[evGW0@r2SCAN] copper(I) tetrabromoaluminate (No. 5): median optical transition energy = 10.12 eV
[DFT-LDA] TaFeAs (No. 62), neutral point defect V(Ta), 24-atom cell, from the pure elements (remark: doubtful: it includes the strain energy of another functional's geometry): energy of formation = 1.6 eV
[HSE06 hybrid DFT] Mn4SiGe3 (No. 146): D(E) averaged from about 0.4 eV below to about 0.4 eV above EF = 0.318 states/eV per atom, electron spin polarization in an energy window around EF = -21.68 %, highest spin magnetic moment among all atomic sites = 2.907 μ_B
[DFT (PBEsol)] Co3PdNi2 (1 0 1) (No. 123), 7.3 Å film: work function = 4.7 eV
[r2SCAN meta-GGA] SrScPt2Zn (I-4m2), (100) surface, 6.3 Å film: surface formation energy = 1.1 J m⁻²
[HSE06 hybrid DFT] Mg2Cd3SSe4 (No. 8), neutral point defect S(i), 30-atom cell, from the pure elements (remark: doubtful: it includes the strain energy of another functional's geometry): energy of formation = 1.1 eV
[DFT (PBEsol)] Ra2ZrSnO6 (No. 225), point defect Rb(Ra), 1 in 8 (remark: doubtful): cell spin magnetic moment = 1 μ_B
[HSE06 hybrid DFT] Sr8AuP5 (I-4), neutral P vacancy (site 1 of 2), 28-atom cell (remark: doubtful): calculated largest eigenvalue gap in the neighborhood of the Fermi level = 0.753 eV
[GAM] CoPdSb2 (No. 164): atomic volume = 19 Å3/atom
[HSE06 hybrid DFT] MoSn3S4Te4 (Cm), Bi substituting for Te (4-fold site), 1 in 8: substitution energy E_sub = 0.4 eV
[HSE12s] Co3PtNi2 (No. 12) (remark: doubtful: the run may have ended in a false, metastable or unconverged electronic or spin state): magnetic moment per atom = 1.5 μ_B/atom
[DFT (PBEsol)] Ge2Si5C (Amm2), O substituting for C, 1 in 4: cell parameter a = 3.784 Å, unit-cell parameter b = 7.402 Å, c-axis lattice parameter = 10.62 Å, mean dopant–neighbour distance over the 4 closest atoms = 2.672 Å, ΔV_atom/V_atom = 3.180 %
[WC] LaCo2As2 (I4/mmm), (101) surface, 11.2 Å film: magnetic moment per atom = 0.2 μ_B/atom
[r2SCAN+D3(BJ)] Zn3AsPO8 (No. 1): orientationally averaged effective hole mass (harmonic average) = 2.019 m_0, highest Gamma-point phonon wavenumber of the calculated cell = 1101 cm⁻¹, mixing enthalpy with respect to P-1 Zn3P2O8 and P-1 Zn3As2O8 = -0.496 meV per atom
[rSCAN] Ba3Sr5Ti8O24 (No. 123), neutral point defect V(Sr) (site 4 of 4), 40-atom cell: calculated largest eigenvalue gap in the neighborhood of the Fermi level = 2.264 eV, calculated gap between the highest occupied and lowest unoccupied levels = 0.000 eV
[r2SCAN+D3(BJ)] cadmium pyrovanadate (No. 12): orientationally averaged effective hole mass (harmonic average) = 2.031 m_0